Q: What does DFT-HSE06 give for Ir on In's site in bixbyite In2O3 (Ia-3) (in its lowest form at each charge) (remark: not checked against measurements)?
A: The relaxation volume for q = +1, E<sub>F</sub> at the VBM is -5.6 Å³ and the relaxation volume of the defect with charge +1, electron chemical potential at the CBM is 0.3 Å³.

Q: What does DFT-HSE06 give for a H<sub>i</sub> center in sphalerite zinc selenide (in its lowest form at each charge) (remark: not checked against measurements)?
A: The relaxation volume for q = -1, E<sub>F</sub> at the VBM is 4.1 Å³, the relaxation volume of the defect with charge -1, electron chemical potential at the CBM is -7.5 Å³, the minimum dE_f/dε over defect orientations for biaxial tensile strain in the (001) plane, q = -1, E<sub>F</sub> at the VBM is -17 meV/%, the upper bound over defect orientations of the formation energy change per unit tensile biaxial strain in the (001) plane, charge -1, Fermi level at VBM is -7 meV/%, the lowest slope of formation energy vs. tensile strain among defect orientations, uniaxial stress along [110], charge -1, Fermi level at the valence band maximum is -16 meV/% and the max ∂E<sub>form</sub>/∂ε for [110] uniaxial stress, tension positive, maximum taken over orientations, charge state q = -1, ε<sub>F</sub> = VBM is 9 meV/%.

Task: estimate the DFT-PBEsol result for a Ta<sub>Ni</sub> center in β-nickel monoaluminide (remark: not checked against measurements).
Answer: relaxation volume 11.9 Å³, dE_f/dε for biaxial strain in the (001) plane, tension positive -89 meV/% and ∂E<sub>form</sub>/∂ε for [100] uniaxial loading with free lateral relaxation, tensile strain positive -27 meV/%

Q: What does DFT-PBEsol give for interstitial Pt in beta-Ga2O3 (C2/m) (in the lowest form on its migration path) (remark: a rival form or path lies close; not checked against measurements)?
A: The relaxation volume for q = +2, E<sub>F</sub> at the VBM is 18.4 Å³ and the relaxation volume of the defect with charge +2, electron chemical potential at the CBM is 33.0 Å³.

Task: estimate the DFT-r2SCAN result for Si vacancy in TiSi2 (Cmcm) (the 4c Si site whose nearest neighbor is Si at 2.51 Å).
Answer: ΔV<sub>rel</sub>, 216-site supercell -4.6 Å³ and minimum distance between the vacant lattice site and Si 2.40 Å

Task: estimate the DFT-r2SCAN result for a Co<sub>i</sub> center in carbon (C) (Fd-3m, No. 227) (in the lowest form on its migration path) (remark: a rival form or path lies close; this method missed its lab check).
Answer: relaxation volume for q = +1, E<sub>F</sub> at the VBM 14.7 Å³ and relaxation volume of the defect with charge +1, electron chemical potential at the CBM 15.5 Å³

Task: estimate the DD-r2SCAN result for V<sub>Ge</sub>-O<sub>i</sub> in diamond-cubic germanium (in its lowest form at each charge).
Answer: relaxation volume for q = -1, E<sub>F</sub> at the VBM -10.7 Å³, relaxation volume of the defect with charge -1, electron chemical potential at the CBM -18.5 Å³, minimum dE_f/dε over defect orientations for biaxial tensile strain in the (001) plane, q = -1, E<sub>F</sub> at the VBM -3 meV/%, upper bound over defect orientations of the formation energy change per unit tensile biaxial strain in the (001) plane, charge -1, Fermi level at VBM 199 meV/%, lowest slope of formation energy vs. tensile strain among defect orientations, uniaxial stress along [110], charge -1, Fermi level at the valence band maximum -1 meV/% and max ∂E<sub>form</sub>/∂ε for [110] uniaxial stress, tension positive, maximum taken over orientations, charge state q = -1, ε<sub>F</sub> = VBM 136 meV/%

Q: What does DD-r2SCAN give for O<sub>i</sub>-O<sub>i</sub> in ferroelectric orthorhombic hafnium oxide (in its lowest form at each charge) (remark: not checked against measurements)?
A: The relaxation volume for q = -2, E<sub>F</sub> at the VBM is 14.0 Å³, the relaxation volume of the defect with charge -2, electron chemical potential at the CBM is 10.4 Å³, the slope of defect formation energy vs. (001) biaxial tensile strain, charge state -2, Fermi level at VBM is -66 meV/% and the strain sensitivity of the charged-state formation energy at the VBM, q = -2, uniaxial tensile stress along [100], signed per unit tensile strain is 23 meV/%.